{"formula": "C_i near the SiO2/4H-SiC interface, polar (0001) and (000-1) faces", "case": "depth 6.8 Å in 4H-SiC, interface 1, (0001) Si-face 4H-SiC against SiO2, 1 C + 2 Si coordinated (charge +2), 1 C + 3 Si coordinated (charge -2)", "xc": "HSE06", "remark": "one site in one model", "net spin moment, q = +2 [μB]": 0.00, "distance from the C atom to its nearest bonded neighbour, C, charge state +2 [Å]": 1.257, "partial charge of the carbon atom from intrinsic atomic orbitals, charge state +2 [e]": -0.27}
{"formula": "Ru_W–V_Se complex in free-standing monolayer 2H-WSe2", "xc": "HSE06", "remark": "such sites, shapes and spins missed their lab check", "total spin magnetisation (q = -1) [μB]": 1, "separation between the Ru atom and its closest neighbour, Se, for q = -1 [Å]": 2.41, "q_Bader(Ru), charge state -1 [e]": 0.19}
{"formula": "V_N near the Al0.5Ga0.5N/GaN(0001) interface, with the Al0.5Ga0.5N pseudomorphic", "case": "Al0.5Ga0.5N side of interface 1, which is the Ga-polar (0001) face of GaN, 1.0 Å in, 1 Al + 3 Ga nearest neighbours", "xc": "HSE06", "remark": "one site in one model", "net spin moment, q = +3 [μB]": 0.00, "nearest Ga–Ga spacing across the vacancy for q = +3 [Å]": 3.88}
{"formula": "one Cl atom on pristine 2D SiO2 (freestanding hexagonal bilayer)", "case": "in the landing configuration", "xc": "rev-vdW-DF2 on r2SCAN+rVV10 geometries", "total magnetic moment μ_tot (spin contribution) [μB]": 1}
{"formula": "C adsorbed on free-standing single-layer 2H-MoTe2", "xc": "HSE06", "remark": "the same atoms are lower as another defect; such sites, shapes and spins missed their lab check", "total spin magnetisation (q = +2) [μB]": 0.0, "separation between the C atom and its closest neighbour, Mo, for q = +2 [Å]": 2.02, "out-of-plane height of C above the monolayer's outer atomic plane in the +2 charge state [Å]": 0.10, "q_Bader(C), charge state +2 [e]": -1.22, "total spin magnetisation (q = +1) [μB]": 1, "separation between the C atom and its closest neighbour, Mo, for q = +1 [Å]": 2.03}
{"formula": "interstitial H near the interface of amorphous Al2O3 on β-Ga2O3(-201)", "case": "1.1 Å into the amorphous Al2O3 from interface 2, bonded to 1 O at charge +1, bonded to 1 Ga at charge -1", "xc": "HSE06", "remark": "one site in one model", "net spin moment, q = +1 [μB]": 0.00, "d(H–O), shortest bond of the H atom, q = +1 [Å]": 0.971, "partial charge of the hydrogen atom from intrinsic atomic orbitals, charge state +1 [e]": 0.40}
{"formula": "O vacancy with added F near the amorphous SiO2/amorphous InGaZnO4 interface", "case": "d_int = 5.6 Å (in a-SiO2, from interface #1)", "xc": "HSE06", "remark": "one site in one model", "net spin moment, q = +1 [μB]": 0.00, "d(F–Si), shortest bond of the F atom, q = +1 [Å]": 1.566, "partial charge of the fluorine atom from intrinsic atomic orbitals, charge state +1 [e]": -0.53}
{"formula": "Si/h-BN (one atom on a pristine free-standing monolayer)", "case": "in the landing configuration", "xc": "HSE06-D3(BJ) on r2SCAN+rVV10 geometries", "total magnetic moment μ_tot (spin contribution) [μB]": 2, "theoretical HOMO–LUMO gap at the Γ point in a periodic sheet of 72 atoms [eV]": 2.50}
{"formula": "interstitial H near the interfaces of the HfO2/SiO2/Si(001) structure", "case": "in amorphous SiO2, 1.6 Å from interface 1 (SiO2 on the top Si(001) surface), bonded to 1 Si for q = +1 and 1 Si for q = -1", "xc": "HSE06", "remark": "one site in one model", "net spin moment, q = +1 [μB]": 0.00, "d(H–Si), shortest bond of the H atom, q = +1 [Å]": 1.474, "partial charge of the hydrogen atom from intrinsic atomic orbitals, charge state +1 [e]": -0.14}
{"formula": "an O vacancy with added S near the interface of amorphous Al2O3 on amorphous InGaZnO4", "case": "5.1 Å into the amorphous Al2O3 from interface 1", "xc": "HSE06", "remark": "one site in one model", "net spin moment, q = +3 [μB]": 1, "d(S–O), shortest bond of the S atom, q = +3 [Å]": 1.559, "partial charge of the sulfur atom from intrinsic atomic orbitals, charge state +3 [e]": 0.61, "max. Hirshfeld spin per atom (S, q = +3) [μB]": 0.61}
{"formula": "extra hydrogen atom in an interstitial position near the Al2O3/SiC(0001) boundary (4H polytype)", "case": "4.8 Å into the 4H-SiC from interface 2, the C face, (000-1), of 4H-SiC against Al2O3, bonded to 1 C + 1 Si at charge +1, bonded to 3 Si at charge -1", "xc": "HSE06", "remark": "one site in one model", "net spin moment, q = +1 [μB]": 0.00, "d(H–C), shortest bond of the H atom, q = +1 [Å]": 1.11, "partial charge of the hydrogen atom from intrinsic atomic orbitals, charge state +1 [e]": 0.26}
{"formula": "La substitutional at the Mo site of freestanding single-layer 2H-MoS2", "xc": "HSE06", "remark": "the spin is unsure; may be a broken-symmetry spin state; such sites, shapes and spins missed their lab check", "total spin magnetisation (q = 0) [μB]": 1}